We ran r2SCAN+rVV10 with HSE06 band edges on tetragonal AgYTe₂(001) covered by trigonal SrMg₂N₂(10-11) and found that its valence offset (film less substrate) is 0.25 eV and its conduction offset (film less substrate) is 1.76 eV.
When hexagonal boron nitride (0001) covered by half-Heusler TmNiSb(110) is calculated with r2SCAN+rVV10 with HSE06 band edges (remark: 4f levels left out), the valence offset (film less substrate) is 3.59 eV and the conduction offset (film less substrate) is -1.54 eV.
When chalcopyrite magnesium germanium phosphide (001) covered by tetragonal zinc germanium arsenide (100) is calculated with r2SCAN+rVV10 with HSE06 band edges (remark: not checked against measurements), the valence offset (film less substrate) is 0.76 eV and the conduction offset (film less substrate) is -0.31 eV.
We ran r2SCAN+rVV10 with HSE06 band edges on hexagonal boron nitride (0001) covered by trigonal bismuth phosphate (0001) and found that its valence offset (film less substrate) is -1.30 eV.
When trigonal CaCd₂Sb₂(10-11) covered by rhombohedral lithium tantalate (11-20) is calculated with r2SCAN+rVV10 with HSE06 band edges, the valence offset (film less substrate) is -4.53 eV and the conduction offset (film less substrate) is 0.13 eV.
When Pmn21 Cu3PSe4(110) on Pmc21 AlGaN2(010) [wurtzite (10-10)] is calculated with r2SCAN+rVV10 with HSE06 band edges, the valence offset (film less substrate) is 1.91 eV and the conduction offset (film less substrate) is -1.41 eV.
When Fm-3m ZrO2(111) on P63mc AlN(0001)A is calculated with r2SCAN+rVV10 with HSE06 band edges, the valence offset (film less substrate) is -0.89 eV and the conduction offset (film less substrate) is -1.54 eV.
When cubic sodium chloride (100) covered by monoclinic Bi₂In₄S₉(100) is calculated with r2SCAN+rVV10 with HSE06 band edges, the valence offset (film less substrate) is 0.71 eV and the conduction offset (film less substrate) is -3.67 eV.
When tetragonal AgYTe₂(001) covered by tetragonal Na₂HgO₂(001) is calculated with r2SCAN+rVV10 with HSE06 band edges, the valence offset (film less substrate) is -1.08 eV and the conduction offset (film less substrate) is 0.27 eV.
When P3121 GeO2(10-11) on I-42d SiO2(100) is calculated with r2SCAN+rVV10 with HSE06 band edges, the valence offset (film less substrate) is 0.08 eV and the conduction offset (film less substrate) is -2.32 eV.
When zinc-blende beryllium telluride (110) covered by cubic SiGe(110) is calculated with r2SCAN+rVV10 with dielectric-dependent hybrid r2SCAN band edges (remark: not checked against measurements), the valence offset (film less substrate) is 0.92 eV and the conduction offset (film less substrate) is -0.79 eV.
When cubic lanthanum aluminate (110) covered by rhombohedral CuRhO₂(10-14) is calculated with r2SCAN+rVV10 with HSE06 band edges, the valence offset (film less substrate) is 1.80 eV and the conduction offset (film less substrate) is -0.78 eV.
We ran r2SCAN+rVV10 with HSE06 band edges on tetragonal boron arsenate (100) covered by cubic gallium arsenide (110) and found that its valence offset (film less substrate) is 6.11 eV and its conduction offset (film less substrate) is 0.67 eV.
When cubic lead sulfide (110) covered by orthorhombic dicalcium silicate (100) is calculated with r2SCAN+rVV10 with HSE06 band edges, the valence offset (film less substrate) is -3.17 eV.
When I-42d ZnSnSb2(110) on F-43m AlSb(110) is calculated with r2SCAN+rVV10 with HSE06 band edges (remark: not checked against measurements), the valence offset (film less substrate) is 0.54 eV and the conduction offset (film less substrate) is -0.65 eV.
When Ima2 Ca2Ga2O5(010) on Pbcn CaNb2O6(010) is calculated with r2SCAN+rVV10 with HSE06 band edges, the valence offset (film less substrate) is 1.19 eV and the conduction offset (film less substrate) is -0.09 eV.
We ran r2SCAN+rVV10 on tetragonal zinc germanium phosphide (110) covered by cubic aluminum phosphide (110), coincidence cell 4 (remark: this method missed its lab check) and found that its valence offset (film less substrate) is -0.62 eV and its conduction offset (film less substrate) is -0.14 eV.
When C2/c Y2GeO5(20-1) on Imma Ca3GeO(100) is calculated with r2SCAN+rVV10 with HSE06 band edges, the valence offset (film less substrate) is -4.69 eV and the conduction offset (film less substrate) is 0.56 eV.
When tetragonal zinc tin phosphide (100) covered by tetragonal zinc tin arsenide (100), coincidence cell 2 is calculated with r2SCAN+rVV10 with dielectric-dependent hybrid r2SCAN band edges (remark: not checked against measurements), the valence offset (film less substrate) is 0.46 eV and the conduction offset (film less substrate) is -0.69 eV.
We ran r2SCAN+rVV10 with HSE06 band edges on orthorhombic strontium hafnate (001) covered by tetragonal AlGaAs₂(100) [zincblende (110)] and found that its valence offset (film less substrate) is 3.82 eV and its conduction offset (film less substrate) is -0.17 eV.
When X₁-La₂SiO₅(010) covered by monoclinic hafnium oxide (11-1) is calculated with r2SCAN+rVV10 with HSE06 band edges, the valence offset (film less substrate) is 0.18 eV and the conduction offset (film less substrate) is -0.40 eV.
When P21/m ZrS3(001) on P6322 BaAl2O4(0001) is calculated with r2SCAN+rVV10 with HSE06 band edges, the valence offset (film less substrate) is -0.04 eV and the conduction offset (film less substrate) is -3.71 eV.
We ran r2SCAN+rVV10 with HSE06 band edges on orthorhombic molybdenum trioxide (100) covered by orthorhombic zinc orthostannate (001) [spinel (100)] and found that its valence offset (film less substrate) is 1.74 eV and its conduction offset (film less substrate) is 1.35 eV.
When P-31m CdAs2O6(10-10) on P42/mmc PtS(101) is calculated with r2SCAN+rVV10 with HSE06 band edges, the valence offset (film less substrate) is -3.36 eV and the conduction offset (film less substrate) is -0.71 eV.
When cubic rubidium chloride (110) covered by orthorhombic calcium zirconate (001) is calculated with r2SCAN+rVV10 with HSE06 band edges, the valence offset (film less substrate) is 1.08 eV and the conduction offset (film less substrate) is 0.42 eV.
When F-43m GaAs(110) on I-42d CdSnP2(110) is calculated with r2SCAN+rVV10 with HSE06 band edges (remark: not checked against measurements), the valence offset (film less substrate) is 0.35 eV and the conduction offset (film less substrate) is 0.46 eV.
We ran r2SCAN+rVV10 with HSE06 band edges on tetragonal magnesium fluoride (101) covered by hexagonal indium nitride (10-10) and found that its valence offset (film less substrate) is 4.40 eV and its conduction offset (film less substrate) is -4.55 eV.
We ran r2SCAN+rVV10 on cubic cadmium selenide (110) covered by tetragonal copper gallium telluride (110) and found that its valence offset (film less substrate) is 1.26 eV.
We ran r2SCAN+rVV10 on tetragonal AlInP₂(001) [zincblende (100)] covered by cubic copper(I) bromide (100), coincidence cell 4 (remark: this method missed its lab check) and found that its valence offset (film less substrate) is 0.89 eV and its conduction offset (film less substrate) is -0.05 eV.
When monoclinic AlGa₃N₄(010) [wurtzite (11-20)] covered by tetragonal Ca₄Sb₂O(001) is calculated with r2SCAN+rVV10 with HSE06 band edges, the valence offset (film less substrate) is 1.99 eV and the conduction offset (film less substrate) is -0.38 eV.
We ran HSE06 hybrid DFT on cubic cadmium telluride (110) covered by tetragonal HgCdTe₂(100) [zincblende (110)], coincidence cell 2 (remark: not checked against measurements) and found that its valence offset (film less substrate) is 0.19 eV and its conduction offset (film less substrate) is -0.65 eV.
When cubic chromium nitride (100) covered by orthorhombic Sr₃P₄(110) is calculated with r2SCAN+rVV10 with HSE06 band edges, the valence offset (film less substrate) is 0.17 eV and the conduction offset (film less substrate) is 0.05 eV.